{"formula": "a proton bound to O at the 180° domain wall on (11-20) in R3c LiNbO3", "case": "the Y wall, charge +1, defect at (0.25, 0.625, 0.875) of the non-polar parent's rhombohedral cell, one defect per 82 Å² of wall", "xc": "LDA on r²SCAN+rVV10 geometries", "remark": "not checked against measurements; the defect changes its form as the wall passes; uncorrected for its images' field, which can attract the wall", "energy barrier for the domain wall to step through the defect in the easier direction [eV]": 0.042, "E_a for the wall step through the defect, harder direction [eV]": 0.082, "overall DW propagation barrier across the defect site (easier direction) [eV]": 0.691, "overall activation energy for the domain wall to cross the defect, harder direction [eV]": 0.707}
{"formula": "wz-ZnO with V_O at the 180° DW on (101̄0)", "case": "zigzag inversion domain boundary (IDB*), charge state q = 0, one defect per 101 Å² of wall, planar wall motion", "xc": "HSE06 on r²SCAN+rVV10 geometries", "remark": "not checked against measurements", "energy barrier for the domain wall to step through the defect in the easier direction [eV]": 1.388, "E_a for the wall step through the defect, harder direction [eV]": 1.396, "overall DW propagation barrier across the defect site (easier direction) [eV]": 1.549, "overall activation energy for the domain wall to cross the defect, harder direction [eV]": 1.549, "energy barrier for moving the defect-free domain wall over the same wall area [eV]": 1.474}
{"formula": "Zr replacing a host Hf atom at the head-to-tail 90° domain wall lying in the (011) plane of orthorhombic HfO₂ (Pca2_1, No. 29)", "case": "b–c twin boundary via (a,c,b), defect with q = 0 at (0, 0, 0) in nonpolar parent coordinates, areal defect density 1/(74 Å²), boundary migrates with O remaining in the same cation tetrahedron", "xc": "LDA on r²SCAN+rVV10 geometries", "remark": "not checked against measurements", "energy barrier for the domain wall to step through the defect in the easier direction [eV]": 0.077, "E_a for the wall step through the defect, harder direction [eV]": 0.092, "overall DW propagation barrier across the defect site (easier direction) [eV]": 0.098, "overall activation energy for the domain wall to cross the defect, harder direction [eV]": 0.101, "energy barrier for moving the defect-free domain wall over the same wall area [eV]": 0.088}
{"formula": "a proton bound to O at the 180° domain wall on (100) in polar orthorhombic (Pca21) ZrO2", "case": "with the tetragonal pattern kept and the polar layers in register, charge +1, defect at (0.25, 0.75, 0.25) of the non-polar parent's cell, 3-fold O site, one defect per 51 Å² of wall, wall moving with oxygen staying in its cation tetrahedron", "xc": "LDA on r²SCAN+rVV10 geometries", "remark": "not checked against measurements; the fixed cell favours places midway through a step; depends on the cell's width; a lower path may be missing; uncorrected for its images' field, which can attract the wall", "energy barrier for the domain wall to step through the defect in the easier direction [eV]": 0.507, "E_a for the wall step through the defect, harder direction [eV]": 0.529, "overall DW propagation barrier across the defect site (easier direction) [eV]": 0.585, "overall activation energy for the domain wall to cross the defect, harder direction [eV]": 0.592}
{"formula": "a proton bound to O at the 180° domain wall on (10-10) in wurtzite ZnO", "case": "the zigzag inversion boundary IDB*, charge +1, one defect per 101 Å² of wall, wall moving held flat", "xc": "r²SCAN on r²SCAN+rVV10 geometries", "remark": "not checked against measurements; the defect partly reverses its neighbours; uncorrected for its images' field, which can attract the wall", "energy barrier for the domain wall to step through the defect in the easier direction [eV]": 0.962, "E_a for the wall step through the defect, harder direction [eV]": 1.404, "overall DW propagation barrier across the defect site (easier direction) [eV]": 1.867, "overall activation energy for the domain wall to cross the defect, harder direction [eV]": 1.867}
{"formula": "O vacancy at the 180° domain boundary on the (010) plane in polar Pca2₁ HfO₂", "case": "with the tetragonal pattern reversed and the polar layers in register, which is locally Pbca, charge 0, defect at (0.25, 0.25, 0.25) of the non-polar parent's cell, 4-fold O site, one defect per 53 Å² of wall, wall moving with oxygen staying in its cation tetrahedron", "xc": "PBEsol on r²SCAN+rVV10 geometries", "remark": "not checked against measurements", "energy barrier for the domain wall to step through the defect in the easier direction [eV]": 1.939, "E_a for the wall step through the defect, harder direction [eV]": 1.949, "overall DW propagation barrier across the defect site (easier direction) [eV]": 1.966, "overall activation energy for the domain wall to cross the defect, harder direction [eV]": 1.971, "energy barrier for moving the defect-free domain wall over the same wall area [eV]": 1.937}
{"formula": "Zr dopant on the Hf site at the 180° (010) domain wall in orthorhombic Pca2_1 Hf₀.₅Zr₀.₅O₂", "case": "with the tetragonal pattern kept and the polar layers in register, cations ordered in planes that alternate along c, at +1% biaxial strain across the polar axis, charge 0, defect at (0, 0, 0) of the non-polar parent's cell, one defect per 53 Å² of wall, wall moving with oxygen staying in its cation tetrahedron", "xc": "HSE06 on r²SCAN+rVV10 geometries", "remark": "not checked against measurements", "energy barrier for the domain wall to step through the defect in the easier direction [eV]": 0.157, "E_a for the wall step through the defect, harder direction [eV]": 0.172, "overall DW propagation barrier across the defect site (easier direction) [eV]": 0.222, "overall activation energy for the domain wall to cross the defect, harder direction [eV]": 0.223, "energy barrier for moving the defect-free domain wall over the same wall area [eV]": 0.206}
{"formula": "H_i⁺ bonded to O at the 180° domain boundary on the (100) plane in polar Pca2₁ HfO₂", "case": "no sign change of the tetragonal X_2⁻ mode, polar layers in register, net charge +1, defect at fractional position (0.25, 0.75, 0.25) of the nonpolar parent, O site with CN = 3, wall area 51 Å² per defect, wall migration by the shift-inside path (O stays in its cation tetrahedron)", "xc": "HSE06 on r²SCAN+rVV10 geometries", "remark": "not checked against measurements; the fixed cell favours places midway through a step; depends on the cell's width; a lower path may be missing; uncorrected for its images' field, which can attract the wall", "energy barrier for the domain wall to step through the defect in the easier direction [eV]": 0.598, "E_a for the wall step through the defect, harder direction [eV]": 0.705, "overall DW propagation barrier across the defect site (easier direction) [eV]": 0.703, "overall activation energy for the domain wall to cross the defect, harder direction [eV]": 0.715}
{"formula": "Y dopant on the Hf site at the 180° (100) domain wall in orthorhombic Pca2_1 Hf₀.₅Zr₀.₅O₂", "case": "wall preserving the tetragonal pattern and polar-layer registry, alternating cation layers stacked along c, defect of charge -1 at (0, 0, 0) in the nonpolar parent cell, one per 51 Å² of wall, oxygen shifting only within its metal tetrahedron as the wall advances", "xc": "r²SCAN+rVV10", "remark": "not checked against measurements; the fixed cell favours places midway through a step; depends on the cell's width; uncorrected for its images' field, which can attract the wall", "energy barrier for the domain wall to step through the defect in the easier direction [eV]": 0.058, "E_a for the wall step through the defect, harder direction [eV]": 0.060, "overall DW propagation barrier across the defect site (easier direction) [eV]": 0.341, "overall activation energy for the domain wall to cross the defect, harder direction [eV]": 0.375}
{"formula": "B_Ga at the 180° (213̄0) domain wall in wurtzite GaN", "case": "IDB* with kinks 2.5 u.c. apart, migration step = shift of the existing kinks, q = 0, A_wall = 87 Å² per defect", "xc": "PBEsol on r²SCAN+rVV10 geometries", "remark": "not checked against measurements", "energy barrier for the domain wall to step through the defect in the easier direction [eV]": 1.041, "E_a for the wall step through the defect, harder direction [eV]": 1.042, "overall DW propagation barrier across the defect site (easier direction) [eV]": 1.343, "overall activation energy for the domain wall to cross the defect, harder direction [eV]": 1.343, "energy barrier for moving the defect-free domain wall over the same wall area [eV]": 1.095}
{"formula": "Y in place of Zr paired with a vacancy of O at the 180° domain wall on (010) in polar orthorhombic (Pca21) ZrO2", "case": "with the tetragonal pattern reversed and the polar layers in register, which is locally Pbca, charge +1, defect at (0, 0, 0) and (0.25, -0.25, 0.25) of the non-polar parent's cell, 3-fold O site, one defect per 54 Å² of wall, wall moving with oxygen crossing the cation plane", "xc": "r²SCAN on r²SCAN+rVV10 geometries", "remark": "not checked against measurements; the defect's form is only metastable; uncorrected for its images' field, which can attract the wall", "energy barrier for the domain wall to step through the defect in the easier direction [eV]": 0.879, "E_a for the wall step through the defect, harder direction [eV]": 0.955, "overall DW propagation barrier across the defect site (easier direction) [eV]": 0.931, "overall activation energy for the domain wall to cross the defect, harder direction [eV]": 0.955}
{"formula": "La dopant on the Hf site at the 180° (100) domain wall in orthorhombic Pca2_1 HfO₂", "case": "with the tetragonal pattern reversed and the polar layers in register, charge -1, defect at (0, 0, 0) of the non-polar parent's cell, one defect per 51 Å² of wall, wall moving with oxygen crossing the cation plane", "xc": "r²SCAN on r²SCAN+rVV10 geometries", "remark": "not checked against measurements; uncorrected for its images' field, which can attract the wall", "energy barrier for the domain wall to step through the defect in the easier direction [eV]": 0.047, "E_a for the wall step through the defect, harder direction [eV]": 0.342, "overall DW propagation barrier across the defect site (easier direction) [eV]": 0.534, "overall activation energy for the domain wall to cross the defect, harder direction [eV]": 0.587}
{"formula": "Si_Hf–V_O complex at the 180° (010) domain wall in orthorhombic Pca2_1 HfO₂", "case": "Pbca-like wall with tetragonal mode reversed and polar layers in registry, q = 0, defect pair at (0, 0, 0) and (0.25, -0.25, -0.25) in the nonpolar parent cell, 3-fold coordinated O site, one pair per 53 Å² of wall, wall motion with O passing through the cation plane", "xc": "HSE06 on r²SCAN+rVV10 geometries", "remark": "not checked against measurements; the defect partly reverses its neighbours; a lower path may be missing", "energy barrier for the domain wall to step through the defect in the easier direction [eV]": 0.435, "E_a for the wall step through the defect, harder direction [eV]": 0.979, "overall DW propagation barrier across the defect site (easier direction) [eV]": 1.714, "overall activation energy for the domain wall to cross the defect, harder direction [eV]": 1.723}
{"formula": "La_Al at the 180° (112̄0) domain wall in wurtzite AlN", "case": "armchair IDB, q = 0, 1 defect per 107 Å² of wall, rigid planar wall motion", "xc": "r²SCAN on r²SCAN+rVV10 geometries", "remark": "not checked against measurements", "energy barrier for the domain wall to step through the defect in the easier direction [eV]": 1.868, "E_a for the wall step through the defect, harder direction [eV]": 1.868, "overall DW propagation barrier across the defect site (easier direction) [eV]": 2.267, "overall activation energy for the domain wall to cross the defect, harder direction [eV]": 2.267, "energy barrier for moving the defect-free domain wall over the same wall area [eV]": 2.048}
{"formula": "Fe_Ti at the 180° domain wall parallel to (100) in the tetragonal phase of PbTiO₃", "case": "under SrTiO₃ epitaxial constraint on a and b, charge state -1, defect at (0.5, 0.5, 0.5) in paraelectric-cell coordinates, wall area per defect 65 Å², wall advancing as a flat plane", "xc": "PBEsol on r²SCAN+rVV10 geometries", "remark": "not checked against measurements; uncorrected for its images' field, which can attract the wall", "energy barrier for the domain wall to step through the defect in the easier direction [eV]": 0.235, "E_a for the wall step through the defect, harder direction [eV]": 0.237, "overall DW propagation barrier across the defect site (easier direction) [eV]": 0.364, "overall activation energy for the domain wall to cross the defect, harder direction [eV]": 0.364}
{"formula": "B_Al at the 180° (112̄0) domain wall in wurtzite AlN", "case": "armchair IDB, q = 0, 1 defect per 107 Å² of wall, rigid planar wall motion", "xc": "PBEsol on r²SCAN+rVV10 geometries", "remark": "not checked against measurements", "energy barrier for the domain wall to step through the defect in the easier direction [eV]": 1.856, "E_a for the wall step through the defect, harder direction [eV]": 1.856, "overall DW propagation barrier across the defect site (easier direction) [eV]": 2.067, "overall activation energy for the domain wall to cross the defect, harder direction [eV]": 2.067, "energy barrier for moving the defect-free domain wall over the same wall area [eV]": 1.873}
{"formula": "Y dopant on the Hf site at the 180° (100) domain wall in orthorhombic Pca2_1 HfO₂", "case": "tetragonal order retained and polar layers in registry across the DW, defect charge -1, site (0, 0, 0) of the nonpolar reference cell, 1 defect/51 Å² of DW, DW propagation by intra-tetrahedral O displacement", "xc": "r²SCAN on r²SCAN+rVV10 geometries", "remark": "not checked against measurements; the fixed cell favours places midway through a step; depends on the cell's width; uncorrected for its images' field, which can attract the wall", "energy barrier for the domain wall to step through the defect in the easier direction [eV]": 0.047, "E_a for the wall step through the defect, harder direction [eV]": 0.050, "overall DW propagation barrier across the defect site (easier direction) [eV]": 0.400, "overall activation energy for the domain wall to cross the defect, harder direction [eV]": 0.405}
{"formula": "Si_Ga at the 180° (101̄0) domain wall in wurtzite GaN", "case": "zigzag inversion domain boundary (IDB*), charge state q = +1, one defect per 99 Å² of wall, planar wall motion", "xc": "PBEsol on r²SCAN+rVV10 geometries", "remark": "not checked against measurements; uncorrected for its images' field, which can attract the wall", "energy barrier for the domain wall to step through the defect in the easier direction [eV]": 3.574, "E_a for the wall step through the defect, harder direction [eV]": 3.732, "overall DW propagation barrier across the defect site (easier direction) [eV]": 3.574, "overall activation energy for the domain wall to cross the defect, harder direction [eV]": 3.732}
{"formula": "Ce_Al at the 180° (101̄0) domain wall in wurtzite AlN", "case": "zigzag inversion domain boundary (IDB*), charge state q = +1, one defect per 93 Å² of wall, planar wall motion", "xc": "PBEsol on r²SCAN+rVV10 geometries", "remark": "not checked against measurements; uncorrected for its images' field, which can attract the wall", "energy barrier for the domain wall to step through the defect in the easier direction [eV]": 2.613, "E_a for the wall step through the defect, harder direction [eV]": 2.749, "overall DW propagation barrier across the defect site (easier direction) [eV]": 2.981, "overall activation energy for the domain wall to cross the defect, harder direction [eV]": 3.019}
{"formula": "Si_Al at the 180° (101̄0) domain wall in wurtzite AlN", "case": "zigzag inversion domain boundary (IDB*), charge state q = +1, one defect per 93 Å² of wall, planar wall motion", "xc": "LDA on r²SCAN+rVV10 geometries", "remark": "not checked against measurements; uncorrected for its images' field, which can attract the wall", "energy barrier for the domain wall to step through the defect in the easier direction [eV]": 3.424, "E_a for the wall step through the defect, harder direction [eV]": 3.562, "overall DW propagation barrier across the defect site (easier direction) [eV]": 3.470, "overall activation energy for the domain wall to cross the defect, harder direction [eV]": 3.562}
{"formula": "Gd_Al at the 180° (101̄0) domain wall in wurtzite AlN", "case": "zigzag inversion domain boundary (IDB*), charge state q = 0, one defect per 93 Å² of wall, planar wall motion", "xc": "PBEsol on r²SCAN+rVV10 geometries", "remark": "not checked against measurements", "energy barrier for the domain wall to step through the defect in the easier direction [eV]": 3.025, "E_a for the wall step through the defect, harder direction [eV]": 3.131, "overall DW propagation barrier across the defect site (easier direction) [eV]": 3.105, "overall activation energy for the domain wall to cross the defect, harder direction [eV]": 3.132, "energy barrier for moving the defect-free domain wall over the same wall area [eV]": 2.868}
{"formula": "Mn_Ti at the 180° domain wall parallel to (100) in the tetragonal phase of BaTiO₃", "case": "under SrTiO₃ epitaxial constraint on a and b, charge state 0, defect at (0.5, 0.5, 0.5) in paraelectric-cell coordinates, wall area per defect 65 Å², wall advancing as a flat plane", "xc": "PBEsol on r²SCAN+rVV10 geometries", "remark": "not checked against measurements", "energy barrier for the domain wall to step through the defect in the easier direction [eV]": 0.325, "E_a for the wall step through the defect, harder direction [eV]": 0.325, "overall DW propagation barrier across the defect site (easier direction) [eV]": 0.325, "overall activation energy for the domain wall to cross the defect, harder direction [eV]": 0.325, "energy barrier for moving the defect-free domain wall over the same wall area [eV]": 0.307}
{"formula": "Sr in place of Hf at the 180° domain wall on (100) in polar orthorhombic (Pca21) HfO2", "case": "with the tetragonal pattern reversed and the polar layers in register, charge -2, defect at (0, 0, 0) of the non-polar parent's cell, one defect per 51 Å² of wall, wall moving with oxygen crossing the cation plane", "xc": "r²SCAN+rVV10", "remark": "not checked against measurements; uncorrected for its images' field, which can attract the wall", "energy barrier for the domain wall to step through the defect in the easier direction [eV]": 0.076, "E_a for the wall step through the defect, harder direction [eV]": 0.328, "overall DW propagation barrier across the defect site (easier direction) [eV]": 0.486, "overall activation energy for the domain wall to cross the defect, harder direction [eV]": 0.536}
{"formula": "Al dopant on the Zr site at the 180° (010) domain wall in orthorhombic Pca2_1 ZrO₂", "case": "tetragonal order retained and polar layers in registry across the DW, defect charge -1, site (0, 0, 0) of the nonpolar reference cell, 1 defect/54 Å² of DW, DW propagation by intra-tetrahedral O displacement", "xc": "r²SCAN+rVV10", "remark": "not checked against measurements; the wall slides freely from some places; uncorrected for its images' field, which can attract the wall", "energy barrier for the domain wall to step through the defect in the easier direction [eV]": 0.115, "E_a for the wall step through the defect, harder direction [eV]": 0.249, "overall DW propagation barrier across the defect site (easier direction) [eV]": 0.527, "overall activation energy for the domain wall to cross the defect, harder direction [eV]": 0.527}
{"formula": "Ta_Ti at the 180° domain wall parallel to (100) in the tetragonal phase of PbTiO₃", "case": "under SrTiO₃ epitaxial constraint on a and b, charge state +1, defect at (0.5, 0.5, 0.5) in paraelectric-cell coordinates, wall area per defect 65 Å², wall advancing as a flat plane", "xc": "r²SCAN on r²SCAN+rVV10 geometries", "remark": "not checked against measurements; uncorrected for its images' field, which can attract the wall", "energy barrier for the domain wall to step through the defect in the easier direction [eV]": 0.286, "E_a for the wall step through the defect, harder direction [eV]": 0.287, "overall DW propagation barrier across the defect site (easier direction) [eV]": 0.374, "overall activation energy for the domain wall to cross the defect, harder direction [eV]": 0.375}
{"formula": "Ta in place of Hf paired with N in place of O at the 180° domain wall on (010) in polar orthorhombic (Pca21) HfO2", "case": "with the tetragonal pattern reversed and the polar layers in register, which is locally Pbca, charge 0, defect at (0, 0, 0) and (0.25, -0.25, -0.25) of the non-polar parent's cell, 3-fold O site, one defect per 53 Å² of wall, wall moving with oxygen crossing the cation plane", "xc": "HSE06 on r²SCAN+rVV10 geometries", "remark": "not checked against measurements", "energy barrier for the domain wall to step through the defect in the easier direction [eV]": 0.966, "E_a for the wall step through the defect, harder direction [eV]": 1.358, "overall DW propagation barrier across the defect site (easier direction) [eV]": 0.966, "overall activation energy for the domain wall to cross the defect, harder direction [eV]": 1.399, "energy barrier for moving the defect-free domain wall over the same wall area [eV]": 0.930}
{"formula": "Al_Zn at the 180° (112̄0) domain wall in wurtzite ZnO", "case": "armchair IDB, q = +1, 1 defect per 116 Å² of wall, rigid planar wall motion", "xc": "r²SCAN on r²SCAN+rVV10 geometries", "remark": "not checked against measurements; uncorrected for its images' field, which can attract the wall", "energy barrier for the domain wall to step through the defect in the easier direction [eV]": 1.115, "E_a for the wall step through the defect, harder direction [eV]": 1.115, "overall DW propagation barrier across the defect site (easier direction) [eV]": 1.129, "overall activation energy for the domain wall to cross the defect, harder direction [eV]": 1.130}
{"formula": "Ti dopant on the Hf site at the 180° (010) domain wall in orthorhombic Pca2_1 HfO₂", "case": "tetragonal order retained and polar layers in registry across the DW, defect charge 0, site (0, 0, 0) of the nonpolar reference cell, 1 defect/53 Å² of DW, DW propagation by intra-tetrahedral O displacement", "xc": "HSE06 on r²SCAN+rVV10 geometries", "remark": "not checked against measurements", "energy barrier for the domain wall to step through the defect in the easier direction [eV]": 0.189, "E_a for the wall step through the defect, harder direction [eV]": 0.411, "overall DW propagation barrier across the defect site (easier direction) [eV]": 0.626, "overall activation energy for the domain wall to cross the defect, harder direction [eV]": 0.627, "energy barrier for moving the defect-free domain wall over the same wall area [eV]": 0.254}
{"formula": "Zn in place of Al at the 180° domain wall on (10-10) in wurtzite AlN", "case": "the zigzag inversion boundary IDB*, charge -1, one defect per 93 Å² of wall, wall moving held flat", "xc": "LDA on r²SCAN+rVV10 geometries", "remark": "not checked against measurements; uncorrected for its images' field, which can attract the wall", "energy barrier for the domain wall to step through the defect in the easier direction [eV]": 2.876, "E_a for the wall step through the defect, harder direction [eV]": 3.094, "overall DW propagation barrier across the defect site (easier direction) [eV]": 3.094, "overall activation energy for the domain wall to cross the defect, harder direction [eV]": 3.113}
{"formula": "Be in place of Hf at the 180° domain wall on (010) in polar orthorhombic (Pca21) Hf0.5Zr0.5O2", "case": "with the tetragonal pattern reversed and the polar layers in register, which is locally Pbca, cations ordered in planes that alternate along c, charge -2, defect at (0, 0, 0) of the non-polar parent's cell, one defect per 53 Å² of wall, wall moving with oxygen crossing the cation plane", "xc": "HSE06 on r²SCAN+rVV10 geometries", "remark": "not checked against measurements; uncorrected for its images' field, which can attract the wall", "energy barrier for the domain wall to step through the defect in the easier direction [eV]": 0.964, "E_a for the wall step through the defect, harder direction [eV]": 0.974, "overall DW propagation barrier across the defect site (easier direction) [eV]": 0.965, "overall activation energy for the domain wall to cross the defect, harder direction [eV]": 0.974}
{"formula": "Sc in place of Hf paired with a vacancy of O at the 180° domain wall on (010) in polar orthorhombic (Pca21) Hf0.5Zr0.5O2", "case": "with the tetragonal pattern reversed and the polar layers in register, which is locally Pbca, cations ordered in planes that alternate along c, charge +1, defect at (0, 0, 0) and (0.25, -0.25, 0.25) of the non-polar parent's cell, 3-fold O site, one defect per 53 Å² of wall, wall moving with oxygen crossing the cation plane", "xc": "HSE06 on r²SCAN+rVV10 geometries", "remark": "not checked against measurements; uncorrected for its images' field, which can attract the wall", "energy barrier for the domain wall to step through the defect in the easier direction [eV]": 1.030, "E_a for the wall step through the defect, harder direction [eV]": 1.091, "overall DW propagation barrier across the defect site (easier direction) [eV]": 1.092, "overall activation energy for the domain wall to cross the defect, harder direction [eV]": 1.095}
{"formula": "Ga in place of Al at the 180° domain wall on (10-10) in wurtzite AlN", "case": "the zigzag inversion boundary IDB*, charge 0, one defect per 185 Å² of wall, wall moving held flat", "xc": "r²SCAN+rVV10", "remark": "not checked against measurements", "energy barrier for the domain wall to step through the defect in the easier direction [eV]": 6.072, "E_a for the wall step through the defect, harder direction [eV]": 6.094, "overall DW propagation barrier across the defect site (easier direction) [eV]": 6.142, "overall activation energy for the domain wall to cross the defect, harder direction [eV]": 6.143, "energy barrier for moving the defect-free domain wall over the same wall area [eV]": 6.034}